DFT results

Within PBEsol, polar orthorhombic (Pca21) HfO2 with Al on 6.25% of the cation sites and compensating vacancies on 1.56% of the O sites (clamped to the polar phase's (111) plane at +3% biaxial strain, in its own lowest orientation, one quasi-random Hf30Al2O63 cell) (remark: not checked against measurements; the best-oriented polar phase is strongly distorted) is found to have a smallest pseudocubic lattice constant of 5.064 angstrom, an intermediate axis length of the pseudocubic unit cell of 5.107 angstrom and a pseudocubic long-axis length of 5.217 angstrom. the second intermediate in the aqueous cleavage of the Si-N bond of Si(NHSiH3)2(NH2)-NHSiH3 (a cluster model of silicon nitride) by F⁻ (3 further explicit waters, etchant at 1 mol/L, associative path; at this point: adduct) was studied in ωB97M-V/SMD//B3LYP-D4, where its Si–N(leaving group) Wiberg bond index equals 0.42, its IAO-derived charge of the silicon center equals 1.74 e, its net atomic charge of the leaving N from IAO population analysis equals -0.96 e and its Si-F Wiberg bond order (new bond) equals 0.44. Within r2SCAN+rVV10, the RuAl(110) surface carrying 8.0 adsorbed hydrogen atoms per nm², with no adsorbates beforehand (periodic surface cell, 1.00 nm² in area) (remark: r2SCAN+rVV10's magnetism here may be an artefact) is found to have a mean Bader charge before modification of surface Ru bonded to 2 H of the added atoms of -1.83 e, a Q_Bader (mean, after modification) of surface Ru bonded to 2 added H of -1.51 e, a dbb(Ru–Al), mean over intact back bonds, before modification, surface Ru bonded to 2 added H of 2.577 angstrom and an average length of the unbroken Ru–Al back bonds after surface modification, for surface Ru atoms with 2 added H attached of 2.599 angstrom. Within harmonic transition-state theory on r2SCAN+rVV10//rev-vdW-DF2, removal of the CH3C(CH2)C(CH2)CH2 ligand from adsorbed Ru(CH3C(CH2)C(CH2)CH2) on Ru(10-15) to form Ru* + CH3C(CH2)C(CH2)CH2* (remark: the same calculation in rev-vdW-DF2 missed its lab check on barriers; the saddle has no imaginary mode on a rigid slab; the barrier may be far too high, as the path may not begin at the reactant's lowest pose) is found to have a log10(k1/s⁻¹), forward step, T = 200 °C of 5.1, a log10(k1/s⁻¹), forward step, T = 300 °C of 6.6, a log10(k1/s⁻¹), forward step, T = 400 °C of 7.6 and a lg(k_rev/s⁻¹) at 300 °C, site-normalised, unit coverages of 7.9. Within HSE06 ΔSCF on r2SCAN geometries, an In atom (with a share of the trapped electrons; neighbours O at 2.03, 2.22, 2.24 and 2.27 Å; nearest metal Ga at 2.69 Å; 1.77 Å from the defect) at an O vacancy (charge 0; the missing O was bonded to 3 In and 1 Ga; nearest metals Ga at 1.4 Å, In at 1.8 Å, In at 2.3 Å, In at 2.9 Å and Ga at 3.7 Å) in amorphous In-Ga-Zn oxide (In:Ga:Zn = 3:2:1) (remark: not checked against measurements; a learned potential made the glass; the structure isn't a minimum in HSE06) is found to have a XPS chemical shift ΔEb of the In 3d level relative to its mean in the defect-free film of -0.22 eV. A Si dangling bond (backed by three Si, a model of the Pb1 centre) with N in place of the Si near the interface of SiO2 on Si(001) (0.7 Å into the Si from interface 2) was studied in r²SCAN (remark: one site in one model; not checked against measurements), where its passivation reaction energy (negative if exothermic) exchanging atoms with N2 molecules and Si (Fermi level at mid-gap of Si) equals -1.22 eV. intermetallic La3Pt4Zn4 (Immm) (crystal structure from r²SCAN, cell edges a, b, c in order of increasing length) was studied in r2SCAN+SOC, where its areal ballistic conductance for transport normal to the (111) plane equals 0.424 ×10¹⁵ S/m². Within B2GP-PLYP-D3(BJ)//ωB97X-D3(BJ), the ionizing electron–GeH2(OH2) collision producing GeH2 + H2O⁺ + 2e in the gas phase (remark: not checked against measurements) is found to have an Eth (thermochemical, 0 K) of 12.96 eV. Within HSE06, substitutional arsenic on the oxygen site (As_{O}) in monoclinic Ga2O3 (on O bonded to 3 Ga at 1.91 Å on average, magnetization 0 μB per cell at charge +3 and 1 μB per cell at charge +2, not the lowest-energy form at charge +3) (remark: it has rearranged away from the named sites; one charge is never the lowest (negative U); the host also self-traps holes; such barriers missed their lab check, and real ones can be far lower) is found to have a classical barrier for hole capture at charge state +2 (configuration-coordinate diagram) of 0.13 eV. the gas-phase abstraction Ni(EtCp)2 + H → Ni(cyclo[C(CHCH3)CHCHCHCH])(EtCp) + H2 was studied in ωB97X-D3(BJ), where its ΔS‡(298 K, 1 bar) relative to separated reactants on the doublet surface equals -109.4 J/(mol K) and its ZPE contribution to ΔH‡ relative to the separated reactants on the doublet surface equals 3.8 kJ/mol. the lutetium boride LuB4 (P4/mbm) (cell and coordinates from the r²SCAN meta-GGA) was studied in PBEsol, where its Fermi velocity averaged over the Fermi surface equals 7.05 ×10⁵ m/s. The band of the twist of SiH2 bonded to two Ge (one mode per cell) at the reacting site before the step Cl* + H* → HCl(g) (with both atoms from the first of two neighbouring top atoms that aren't dimerised (SiH-Cl and SiH-H); each site atom also has an outer H) on otherwise H-covered Ge(001)-2×1, with its top layer of Si (2.6 nm² cell) was studied in PBEsol (remark: not checked against measurements), where its IR band intensity per simulation cell (electric field along the surface normal) equals 0.0 km/mol. Within r2SCAN+rVV10, one Ar atom in hydrogenated a-SiCN containing 39 atom % H (Si36N22C28H54 supercell) (transition state with closest guest–host pair Ar···H at 2.21 Å, in one cell's bottleneck centred 2.05 Å from the nearest atom of the glass without the guest) (remark: the glass is a bond-switching model) is found to have a Bader effective charge of argon of -0.02 e, a largest single-atom displacement of the glass network of 0.54 angstrom and a deformation energy of the glass of 0.19 eV. Within HSE06 ΔSCF on r2SCAN+rVV10 geometries, a C atom (bonded to 3 H and Al; one of 2 alike) of intact adsorbed AlMe2Cl on bare a-InGaZnO4 (θ = 0.86 nm⁻²) (remark: not checked against measurements; one small patch, and a learned potential made the glass; at best metastable, as a reacted form is lower) is found to have a ΔBE(C 1s) vs. C bonded to 3 H and Al in AlMe2Cl(g) of -0.86 eV. Within r2SCAN + Kubo-Greenwood on PBEsol geometries, randomly placed interstitial N atoms in TiSi2 (Fddd) (6.2 per 100 lattice sites, atoms at rest, averaged over directions) (remark: not checked against measurements) is found to have a residual electrical resistivity of 97.0 μΩ-cm and a residual electrical resistivity normalized by defect concentration of 16 μΩ cm per % of sites. Within r2SCAN+rVV10, AlMe3 adsorbed on fluorinated bixbyite Y2O3(111), with 9.3 F per nm² (molecular adsorption, coverage 0.52 nm⁻²) (remark: not checked against measurements; one of several forms of this termination; counts from the monomer, though the vapour can be largely dimers) is found to have an adsorption energy, defined as E(adsorbate/surface) − E(surface) − E(free adsorbate) of -2.20 eV.